Within r2SCAN on HSE06 geometries, tungsten replacing gallium (W(Ga)) in β-gallium oxide (charge +2, spin 1/2, on the Ga site with 6 O at a mean 2.00 Å, about Cs symmetry, nucleus: Ga with 6 O at 1.90 to 2.12 Å, 3.14 Å from the atom with the most spin, mean of 2 alike) is found to have a ⁶⁹Ga quadrupolar coupling constant CQ of 13.1 MHz and a Voronoi atomic spin population ρ of 0.017 electrons.
Within r2SCAN+rVV10, one K atom on substrate-free graphene with a complex of one C vacancy and 3 N substitutionals on its rim sites (remark: not checked against measurements; assumes that the spin changes freely) is found to have a penetration barrier through the sheet from the landing site of 8.23 eV.
Within transition-state theory on r2SCAN-D4//ωB97M-V, the gas-phase reaction Ti(nPr)4 → TiH(nPr)3 + propene (remark: not checked against measurements; the saddle lies below the separated products) is found to have a log10(k∞/s⁻¹) at 200 °C of -0.7, a log10(k∞/s⁻¹) at 300 °C of 1.6 and a log10(k∞/s⁻¹) at 400 °C of 3.2.
Within r2SCAN+rVV10, one H2O molecule in a-SiO2 (normal density, bond-switching model) (lowest-energy solute site in one amorphous cell, centred 2.11 Å from the nearest atom of the solute-free host, minimum solute–host separation r(H–O) = 1.83 Å) (remark: not checked against measurements; the glass is a bond-switching model) is found to have a binding energy of the dissolved species in the host (free gas as zero, negative if bound) of -0.63 eV and a ZPE term in the dissolution energy of 0.15 eV.
The etch step (*Ge)(*Si)GeCl2 + HCl(g) → (*Si)GeCl3 + *GeH (HCl breaking the Ge-Ge back bond; once the site has reacted with 1 Cl2) on Cl-terminated Si0.5Ge0.5(100)-(2×1) with one Cl per dimer atom (at the Ge that starts bonded to Cl at 2.18, Cl at 2.27, Si at 2.44 and Ge at 2.52 Å, whose 2.52 Å bond breaks, 1.22 nm² cell) was studied in HSE06-D3(BJ)//r2SCAN+rVV10 (remark: includes the strain of a crowded layer; its k-points omit Γ, so the gap may be too wide; one random arrangement of the alloy), where its calculated electronic band gap of the thin slab prior to the step, with surface states included equals 1.84 eV, its energy of the highest occupied state of the initial slab, referenced to vacuum equals -6.57 eV, its E_LUMO − E_vac of the slab before reaction equals -4.72 eV, its calculated thin-slab energy gap at the reaction saddle point, taking surface states into account equals 0.89 eV and its calculated energy gap Eg of the thin slab with its surface states after reaction, before product desorption equals 2.06 eV.
the isolated neutral Ge–Br diatomic system (lowest state found, referenced to the free atoms) was studied in scalar-relativistic CCSD(T) (remark: not checked against measurements), where its interatomic potential at 1.1 Å equals 80.99 eV, its interatomic potential at 1.2 Å equals 52.72 eV, its interatomic potential at 1.3 Å equals 33.84 eV, its interatomic potential at 1.4 Å equals 21.06 eV, its interatomic potential at 1.5 Å equals 12.40 eV and its interatomic potential at 1.6 Å equals 6.581 eV.
O vacancy near the amorphous Al2O3/amorphous InGa3Zn2O8 interface (1.9 Å into the amorphous Al2O3 from interface 2, total charge +1, reaction: H in the O vacancy → the vacancy + H on a nearby anion) was studied in DFT (r2SCAN) (remark: one path at one site in one model; only H's modes are counted; not checked against measurements), where its ΔZPE of the forward barrier for H equals -0.072 eV, its zero-point energy contribution to the forward reaction barrier for deuterium equals -0.051 eV, its zero-point vibrational energy correction to the reverse activation barrier, ordinary hydrogen (¹H) equals -0.178 eV, its ZPE(transition state) − ZPE(final state) for deuterium equals -0.126 eV, its ZPE(final state) − ZPE(initial state), H isotope equals 0.106 eV and its ZPE correction to ΔE_rxn with D in place of H equals 0.075 eV.
an O vacancy near the interface of SiO2 on the polar faces of 4H-SiC (5.3 Å into the amorphous SiO2 from interface 2, the C face, (000-1), of 4H-SiC against SiO2, at a site bonded to 2 Si) was studied in hybrid DFT (HSE06) (remark: one site in one model; this method missed its lab check), where its defect effective U parameter centered on charge state +1 equals -1.29 eV.
Cl adatom on Al/Sc-terminated Al3Sc(111) was studied in detailed balance with unit sticking on RPBE//rev-vdW-DF2 (remark: the same calculation in rev-vdW-DF2 missed its lab check on binding energies), where its log10 of the thermal desorption rate constant k_des in s⁻¹ at 200 °C equals -23.1, its log10 of the thermal desorption rate constant k_des in s⁻¹ at 300 °C equals -16.6 and its log10 of the thermal desorption rate constant k_des in s⁻¹ at 400 °C equals -12.1.
an unsupported (110) nanosheet comprising 3 cationic layers of orthorhombic Pbcn-HfO2 (4.9 x 5.7 x 5.2 Å reference cell for hkl, uncovered surfaces) was studied in r2SCAN+rVV10 (remark: this method missed its lab check), where its bulk-referenced out-of-plane strain between cation planes 1 and 2 (labeled from the surface, two-face average) equals -0.8 %.
Within hybrid DFT (HSE06), N on O's site in amorphous In-Ga oxide (In:Ga = 3:1) (at an O site originally bonded to Ga at 1.84 Å, Ga at 1.98 Å, In at 2.24 Å, In at 2.43 Å) (remark: a learned potential made the glass; not checked against measurements, and a related check on crystals missed; the RPA puts such levels lower in energy; one site in one model) is found to have a trap depth Ec − Et (-/+) of 0.28 eV.
gaseous HfBr4 (name: hafnium tetrabromide) was studied in PBE0-D3(BJ)//ωB97X-D3(BJ) (remark: not checked against measurements), where its IE_v equals 10.39 eV, its IE_ad equals 10.29 eV, its vertical electron affinity EA_v equals 0.86 eV, its electron affinity (adiabatic) equals 1.29 eV and its E(neutral) − E(anion) at the anion's equilibrium geometry equals 2.18 eV.
Within binary-encounter-Bethe (BEB) theory on Hartree-Fock orbitals with an ωB97M-V threshold, gaseous BBr2 (name: boron dibromide) (remark: not checked against measurements) is found to have a total ionisation cross section σ_ion for 70 eV electrons of 9.55 Å², a total ionisation cross section σ_ion for 100 eV electrons of 8.95 Å², a total ionisation cross section σ_ion for 200 eV electrons of 6.70 Å², a total ionisation cross section σ_ion for 500 eV electrons of 3.76 Å² and a total ionisation cross section σ_ion for 1000 eV electrons of 2.23 Å².
The etch step (*Si)2SiBr2 → the surface without it + SiBr2(g) (SiBr2 leaving; once the site has reacted with 1 HBr) on (2×1)-reconstructed Si(100) carrying one Br on every dimer atom (1.18 nm² surface cell) was studied in r2SCAN+rVV10 (remark: includes the strain of a crowded layer), where its ZPE correction to the activation energy equals -0.07 eV and its ZPE correction to the reaction energy toward the non-interacting products equals -0.08 eV.
Within r2SCAN+rVV10, Fe_2 on clean Ti-terminated TiN(111) (best structure from the search, no reaction with the substrate) (remark: this method missed its lab check; the program warned about an electronic state; the slab's magnetism may be an artefact) is found to have a cluster binding energy per atom vs. separated adatoms on the surface (positive = bound) of 0.13 eV, a detachment energy of one atom to an isolated adatom of 0.26 eV, a formation energy per atom with respect to bulk metal of 0.81 eV and a binding energy per atom relative to free atoms (positive = bound) of 4.08 eV.
Within transition-state theory on rev-vdW-DF2//r2SCAN+rVV10, tricarbonyl(trimethylenemethane)ruthenium adsorbed on a full inhibitor layer of butanal (bound by butanal → C4H7O* + ½ H2; 5.9 per nm²), less one molecule per cell, on bare molybdenum(110) (supercell area 1.54 nm², p_gas = 10 Pa) (remark: not checked against measurements; with estimated vibrations) is found to have a log10 θeq of the intact molecule at 250 °C, neglecting reactions of -11.7.
the gas-phase dissociative electron attachment e⁻ + SnMe(OMe) → SnMe⁻ + OCH3 was studied in B2GP-PLYP-D3(BJ)//ωB97X-D3(BJ) (remark: not checked against measurements), where its thermodynamic energy threshold E_thr at 0 K equals 2.58 eV.
The reaction Cl* + H* → HCl(g) (recombinative desorption) at the two atoms of one dimer (Ge-Cl and Ge-H) on otherwise clean Ge(001)-2×1 under +1.5% in-plane strain (2.64 nm² surface cell) was studied in transition-state theory on r2SCAN+rVV10 (remark: this method missed its lab check on barriers; the products lie above the transition state), where its log10 k (k in s⁻¹) at 300 °C equals -0.9, its log10 k (k in s⁻¹) at 400 °C equals 1.2 and its log10 k (k in s⁻¹) at 500 °C equals 2.7.
the reaction Ru(CH2CHCHCH2)(PhEt)* → Ru(PhEt)* + CH2CHCHCH2* on Ru(0001) precovered with 10.1 H per nm² (1.59 nm² cell, PhEt: ethylbenzene) was studied in harmonic transition-state theory on r2SCAN+rVV10//rev-vdW-DF2 (remark: the same calculation in rev-vdW-DF2 missed its lab check on clean surfaces' barriers; the barrier may be far too high, as the path may not begin at the reactant's lowest pose; the search may have missed a lower arrangement of the layer; the saddle is mainly another motion than the bond's breaking; may be too fast, as any rise to the separated fragments isn't counted), where its 200 °C forward rate constant, log10(k/s⁻¹) equals -5.5, its 300 °C forward rate constant, log10(k/s⁻¹) equals -2.0, its 400 °C forward rate constant, log10(k/s⁻¹) equals 0.4 and its log10 γ (reaction probability per gas-phase collision with the surface, no blocking by the layer, 300 °C) equals 0.0.
Within r2SCAN on r2SCAN+rVV10 geometries, a slab model of the orthorhombic Pca21 Hf0.5Zr0.5O2 (111) surface (free-standing, 5 cation layers) (c-axis polarization, plane-by-plane Hf/Zr alternation, 1 extra Cl⁻ on the + surface and as many extra H⁺ on the − surface per 45 Å² cell) (remark: not checked against measurements; sensitive to the arrangement of H) is found to have a vacuum level difference between the polar faces (positive minus negative) of 1.44 eV.
Within transition-state theory on optB88-vdW//r2SCAN+rVV10, bis(ethylcyclopentadienyl)ruthenium adsorbed on a full inhibitor layer of bis(dimethylamino)dimethylsilane (bound by SiMe2(NMe2)2 + H* → SiC4H12N* + C2H7N; 2.0 per nm²) on amorphous TiO2 surface bearing 4.1 OH groups per nm² (1.46 nm² supercell) (remark: not checked against measurements; one patch of a glass that a learned potential made; with estimated vibrations) is found to have an Arrhenius activation energy for molecular desorption (250 °C) of 0.92 eV, a log10 of the molecular desorption rate constant in s⁻¹ at 150 °C of 7.2, a log10 of the molecular desorption rate constant in s⁻¹ at 250 °C of 9.3 and a log10 of the molecular desorption rate constant in s⁻¹ at 350 °C of 10.8.
Within TASK, interstitial oxygen near the interface of SiO2 on Si3N4 (depth of 1.9 Å in amorphous SiO2 from interface 1, 2 Si neighbor(s) in charge state +2, 2 Si neighbor(s) in charge state -2) (remark: one site in one model; includes a wider rearrangement of the stack; the defect moves or rebonds away from this site; not converged with the cell's size; the same calculation in HSE06 missed its lab check) is found to have a defect effective U parameter centered on charge state +1 of 0.81 eV and a defect effective U parameter centered on charge state 0 of 2.20 eV.
Within DFT (r2SCAN), a Ga atom (bonded to 4 O; 2.59 Å from the defect) at interstitial H (charge -1; as a hydroxyl; nearest metals Ga at 2.4 Å, Ga at 2.6 Å, Zn at 2.6 Å, In at 2.7 Å and In at 2.8 Å) in amorphous oxide with a metal composition of In:Ga:Zn = 5:1:3 (remark: such values missed their lab check; a learned potential made the glass; it may ionize in a larger cell; metals trap two of the electrons, and in HSE06 such forms are almost never as stable as charge +1; includes a lasting rearrangement of the glass) is found to have a ⁷¹Ga quadrupolar coupling constant C_Q of 15.0 MHz and a quadrupole asymmetry parameter η of 0.67.
an interstitial O2 molecule in amorphous In-Zn oxide (In:Zn = 1:2) (at a site beside a void where it rests at charge 0 as a triplet O2 molecule, with O bonded to In at 2.38 Å, and O bonded to In at 2.57 Å) was studied in DD-PBE0 (remark: a learned potential made the glass; not checked against measurements, and a related check on crystals missed; one site in one model), where its effective correlation energy U equals 0.96 eV.
Within PBEsol on rescaled r2SCAN geometries, a freestanding [110]-oriented nanowire, 1.53 nm in diameter, of IrAl (space group Pm-3m) (58 atoms/cell, cell formula Al29Ir29) (remark: functionals differ widely on its moments; its moments gain little, and may vanish with more k-points) is found to have a N(EF) of 0.572 states/(eV atom).
one Zr atom on free-standing pristine monolayer 1T-HfS2 (at the transition state for passing through) was studied in r2SCAN+rVV10, where its perpendicular distance from the mid-plane of the sheet equals 0.66 Å, its Bader charge of Zr equals 1.66 e, its minimum Zr–S distance equals 2.48 Å, its minimum Zr–Hf distance equals 2.75 Å and its E_def of the sheet equals 5.29 eV.
Within rev-vdW-DF2, substrate-free 1L-InSe with one adsorbed H atom (remark: the same atoms are lower as another defect; not checked against measurements) is found to have a binding energy of the free neutral atom to the sheet (positive if bound) of 0.89 eV.
Within LAK on r2SCAN geometries, an O atom (bonded to 1 In and 2 Ga; 2.72 Å from the defect) at interstitial H (charge -1; as H on metal; nearest metals Ga at 1.6 Å, Zn at 1.7 Å, Ga at 3.1 Å, Ga at 3.1 Å and Ga at 3.1 Å) in amorphous InGaZnO4 with a low mass density of 5.53 g cm⁻³ (remark: such values missed their lab check; a learned potential made the glass; usually not the lowest form at this charge) is found to have a ¹⁷O QCC (C_Q) of 5.30 MHz.
A Cl atom (bonded to P; one of 3 alike) of intact adsorbed PCl3 on bare Cu(111) (coverage 1.14 per nm²) was studied in RPBE ΔSCF on r2SCAN+rVV10 geometries (remark: its lab check passed, but had no case like this; at best metastable, as a reacted form is lower), where its Cl 2p3/2 binding energy (referenced to the Fermi level, calibrated to one measured line) equals 199.25 eV.
Within DFT-PBEsol, wz-AlN with a cation-site Nd concentration of 33.3% (stress-free, Al32Nd16N48 SQS supercell, one configuration) (remark: the same calculation in r2SCAN+rVV10 missed its lab check) is found to have an ε∞,⊥ of 6.39 and an out-of-plane optical dielectric constant (parallel to c) of 6.36.
Within ωB97M-V/SMD//B3LYP-D4, the aqueous cleavage of the Zn-O bond of Zn(OH)(H2O)2-OGa(OH)2(H2O) (a cluster model of an oxide of In, Ga, Zn or Sn, such as IGZO or ITO) by acid hydrolysis with H3O⁺ (with 3 extra water molecules treated explicitly, 1 mol L⁻¹ etchant, via hydrolysis) (remark: this method missed its lab check; the metal has fewer neighbors than in many solids, so may react far more easily than its film; the metal may hold too few waters; ωB97M-V's barriers on metals are below measured ones; forms with a further bridge, which can be much lower, were left out) is found to have a ΔG‡ component at 25 °C from the electronic energy in vacuum of 43.8 kJ/mol, a solvation contribution to the Gibbs free energy of activation (implicit solvent, 25 °C) of -18.9 kJ/mol, a ZPE part of the Gibbs barrier (25 °C) of -4.5 kJ/mol, a thermal contribution to the activation enthalpy (excluding zero-point energy) at 25 °C of -1.9 kJ/mol and an entropy correction (-TΔS) to the Gibbs activation energy at 25 °C of 2.5 kJ/mol.
an isolated pair of neutral Ti and V atoms (lowest electronic state found, head-on collision, by centre-of-mass energy) was studied in scalar-relativistic r2SCAN (remark: not checked against measurements; r2SCAN's free Ti atom has a configuration that isn't the lowest in CCSD(T); r2SCAN's free V atom has a configuration that isn't the lowest in CCSD(T)), where its minimum internuclear distance at a collision energy of 1 eV equals 1.478 Å, its minimum internuclear distance at a collision energy of 3 eV equals 1.415 Å, its minimum internuclear distance at a collision energy of 10 eV equals 1.289 Å, its minimum internuclear distance at a collision energy of 30 eV equals 1.118 Å and its minimum internuclear distance at a collision energy of 100 eV equals 0.894 Å.